Calculated properties

Formula  Symmetry  Theory  Result
NaGaTe2  I4/mcm  r²SCAN+rVV10  crystallographic density D_x 5.08 g cm⁻³; formation energy with respect to competing phases -2 meV atom⁻¹; cohesive energy 2.99 eV atom⁻¹
ScRh₃P  I4mm, No. 107  DFT (r2SCAN)  crystallographic density D_x 8.24 g cm⁻³; formation energy with respect to competing phases 93 meV atom⁻¹; cohesive energy 5.62 eV atom⁻¹; density of states at the Fermi level 0.38 per eV per atom
NiHfTe2  Cmce  r²SCAN+rVV10  crystallographic density D_x 8.39 g cm⁻³; formation energy with respect to competing phases 77 meV atom⁻¹; cohesive energy 4.88 eV atom⁻¹; density of states at the Fermi level 0.17 per eV per atom
Bi₂VO₅  Ama2, No. 40  r²SCAN+rVV10  crystallographic density D_x 8.33 g cm⁻³; formation energy with respect to competing phases 125 meV atom⁻¹; cohesive energy 4.83 eV atom⁻¹
Pb5(PO4)3F  P63/m  DFT (r2SCAN)  crystallographic density D_x 7.08 g cm⁻³; formation energy with respect to competing phases -13 meV atom⁻¹; cohesive energy 4.94 eV atom⁻¹
MgTaRu₂  Fm3̄m, No. 225  DFT (r2SCAN)  crystallographic density D_x 11.24 g cm⁻³; formation energy with respect to competing phases 11 meV atom⁻¹; cohesive energy 5.95 eV atom⁻¹; density of states at the Fermi level 0.70 per eV per atom
MgHf₂N₃  P3̄m1, No. 164  DFT (r2SCAN)  crystallographic density D_x 10.35 g cm⁻³; formation energy with respect to competing phases 38 meV atom⁻¹; cohesive energy 6.54 eV atom⁻¹; density of states at the Fermi level 0.16 per eV per atom
TiVO₄  C222₁, No. 20  r²SCAN+U+rVV10  crystallographic density D_x 4.04 g cm⁻³; formation energy with respect to competing phases 42 meV atom⁻¹